[r²SCAN] ordered Hg0.25Zn0.75O (Pm): mean atomic volume = 13 Å³/atom